Computed values

[mBJ] orthorhombic K₃LiGe₄ (space group No. 62): theoretical minimum direct gap minus fundamental gap with the modified Becke–Johnson potential = 0.00 eV